Simulation summary

BaRu₂O₈ (C2/m) / r²SCAN / average Ba vibrational frequency ω_av 69 cm-1 / average Ru vibrational frequency ω_av 249 cm-1 / average O vibrational frequency ω_av 381 cm-1
SrLaNiO₄ (Cmcm) / r²SCAN+U / average Sr vibrational frequency ω_av 152 cm-1 / average La vibrational frequency ω_av 128 cm-1 / average Ni vibrational frequency ω_av 298 cm-1 / average O vibrational frequency ω_av 333 cm-1
Mn₃Sb₄(N₂H₄)₂(OH)₂S₈ (P-1) / r²SCAN+rVV10 / average Mn vibrational frequency ω_av 157 cm-1 / average Sb vibrational frequency ω_av 115 cm-1 / average O vibrational frequency ω_av 394 cm-1 / average N vibrational frequency ω_av 625 cm-1 / average H vibrational frequency ω_av 1737 cm-1 / average S vibrational frequency ω_av 216 cm-1
Ba₂YCr₃O₇ (Pmmm) / r²SCAN+U / average Ba vibrational frequency ω_av 112 cm-1 / average Y vibrational frequency ω_av 166 cm-1 / average Cr vibrational frequency ω_av 277 cm-1 / average O vibrational frequency ω_av 388 cm-1